DFT results

When Mg5Se2Te3 [#119] (uniaxial [001] strain of -1.6%) is calculated with optB88-vdW, the atomic volume is 31 A^3/atom. We ran r²SCAN on Au3CuCl4 [I-42m] and found that its atomic volume is 24 A^3/atom. When Ti4IrAg [#123] (under 2 GPa) is calculated with PBEsol+SOC, the theoretical E_g is 0.0 eV. We ran r2SCAN+rVV10 on C15 ZrCr2 and found that its formation enthalpy is 0.2 eV atom⁻¹. When W3MoS3Se5 [#156] (+2% biaxial strain parallel to (0001)) is calculated with rVV10 (remark: without LO-TO splitting), the highest optical phonon frequency at Γ is 386 cm⁻¹. When LaHfPt2Ge2 [#164] is calculated with MS-B86bl, the formation enthalpy is -1.1 eV atom⁻¹. We ran r2SCAN+D3(BJ) on Al2S2Se [C2/m] and found that its unit-cell edge length a is 19.62 Å, its unit-cell parameter b is 3.568 Å, its unit-cell parameter c is 6.029 Å, its crystallographic density D_x is 3.105 g/cm³, its mean NN distance is 2.288 Å and its β (conventional cell) is 93.16 °. When InGeCrF6 [#143] (ε = +1.5% along [11-20], all other strain components zero) is calculated with rVV10 (remark: without LO-TO splitting), the highest optical phonon frequency at Γ is 532 cm⁻¹. We ran GGA-PBEsol on YBi3O4Se2 [#38] (-1% biaxial strain parallel to (001)) and found that its lowest q = 0 optical phonon frequency ν_opt (minus sign if imaginary) is 72.12 cm⁻¹, its mean high-frequency relative permittivity is 10.47 and its mean long-wavelength refractive index is 3.236. We ran r2SCAN+D3(BJ) on Al3GaP2As2 [#38] (uniaxial [100] strain of +1.6%) and found that its lowest q = 0 optical phonon frequency ν_opt (minus sign if imaginary) is 81.62 cm⁻¹, its mean high-frequency relative permittivity is 8.364 and its mean long-wavelength refractive index is 2.892. When LiSrSb [P-6m2] is calculated with CAM-B3LYP, the theoretical minimum direct band gap is 4.173 eV. When Pb2Zn2Se3Te [#8] is calculated with HSE, the theoretical minimum direct band gap is 1.601 eV.